DFT results

[ωB97M(2)//PBE0-D3(BJ)] the gas-phase reaction Co(CO)4 → Co(CO)3 + CO (remark: this method missed its lab check; far from the other functionals): bond dissociation enthalpy at 298 K = 194.0 kJ/mol
[ωB97M(2)//PBE0-D3(BJ)] gas-phase reaction Ta(nPr)Cl4 → TaCl4 + nPr: bond dissociation enthalpy at 298 K = 225.1 kJ/mol
[ωB97M-V//PBE0-D3(BJ)] gas-phase reaction Ru(iPr-amd)2(CO)2 → Ru(iPr-amd)2(CO) + CO, iPr-amd: N,N'-diisopropylacetamidinato (remark: this method missed its lab check): bond dissociation enthalpy at 298 K = 179.3 kJ/mol, Gibbs energy of reaction at 298 K and 1 bar = 126 kJ/mol, Gibbs energy of reaction at 500 K and 1 bar = 90 kJ/mol, Gibbs energy of reaction at 700 K and 1 bar = 54 kJ/mol
[ωB97M(2)//PBE0-D3(BJ)] gas-phase reaction SiCl4(CO) → SiCl4 + CO (remark: not checked against measurements; a ligand is only loosely held): bond dissociation enthalpy at 298 K = 1.0 kJ/mol
[ωB97M(2)//PBE0-D3(BJ)] gas-phase reaction MoF5(SMe) → MoF5 + SMe (remark: not checked against measurements): bond dissociation enthalpy at 298 K = 138.8 kJ/mol
[CCSD(T)//PBE0-D3(BJ)] gas-phase reaction SiMe3(NHtBu) → SiMe3 + NHtBu (remark: not checked against measurements): bond dissociation enthalpy at 298 K = 425.9 kJ/mol
[ωB97M-V//PBE0-D3(BJ)] gas-phase reaction Fe(vtms)(CO)4 → Fe(vtms)(CO)3 + CO, vtms: vinyltrimethylsilane (remark: this method missed its lab check; a ground state's spin is unsure): bond dissociation enthalpy at 298 K = 113.0 kJ/mol, Gibbs energy of reaction at 298 K and 1 bar = 68 kJ/mol, Gibbs energy of reaction at 500 K and 1 bar = 37 kJ/mol, Gibbs energy of reaction at 700 K and 1 bar = 6 kJ/mol
[PBE0-D3(BJ)] gas-phase reaction Ru(CO)4(thf) → Ru(CO)3(thf) + CO, thf: tetrahydrofuran (remark: this method missed its lab check): bond dissociation enthalpy at 298 K = 116.5 kJ/mol, reaction entropy at 298 K and 1 bar = 153 J/(mol K)
[r2SCAN-D4//PBE0-D3(BJ)] gas-phase reaction Ru(chd)(CO)3 → Ru(CO)3 + chd, chd: 1,3-cyclohexadiene (remark: not checked against measurements): bond dissociation enthalpy at 298 K = 269.3 kJ/mol
[PBE0-D3(BJ)] the gas-phase reaction LiH → Li + H (remark: not checked against measurements): bond dissociation enthalpy at 298 K = 216.2 kJ/mol, reaction entropy at 298 K and 1 bar = 83 J/(mol K)
[r2SCAN-D4//PBE0-D3(BJ)] gas-phase reaction CoCp(chd) → Co(chd) + Cp, chd: 1,3-cyclohexadiene (remark: not checked against measurements; a ground state's spin is unsure): bond dissociation enthalpy at 298 K = 441.9 kJ/mol
[ωB97M(2)//PBE0-D3(BJ)] the gas-phase reaction GaMe2(nPr) → GaMe2 + nPr (remark: not checked against measurements): bond dissociation enthalpy at 298 K = 305.8 kJ/mol